Simulation summary

Q: What does HSE06 hybrid DFT give for B on Ga's site next to Cd on Ga's site in wurtzite GaN (space group P63mc) (charge 0, spin 1/2, about C1 symmetry, nucleus: Cd with 4 N at 2.14 to 2.35 Å, part of the defect, 2.35 Å from the atom with the most spin) (remark: the isotropic part lacks core polarization)?
A: The isotropic part of the hyperfine interaction with cadmium-111 is 361 MHz and the ¹¹¹Cd dipolar hyperfine constant A_dip (A∥ = A_iso + 2A_dip) is -40.2 MHz.